Simulation summary

amorphous SiO2 with 4.1 OH per nm², carrying the product of O-H* + RuCp2 → O-Ru(C5H5)* + CpH, reaction Ru(C5H5)* + H2 → RuH* + CpH, 1.45 nm² supercell, gas pressure 10 Pa
functional: transition-state theory on rev-vdW-DF2//r2SCAN+rVV10
remark: not checked against measurements; a lower path may exist; a structure isn't fully relaxed; one patch of a glass that a learned potential made; the precursor's own reaction is doubtful; the slab has a lower form
Arrhenius activation energy for reaction from the adsorbed state (250 °C): 1.32 eV
common logarithm of the forward reaction rate coefficient (per second, from the adsorbed state) at 250 °C: -0.3
decadic logarithm of the reverse reaction rate constant, k in s⁻¹, at 250 °C: 5.4
log10 of the site-normalised forward rate (s⁻¹) at 250 °C, reverse step neglected: -8.2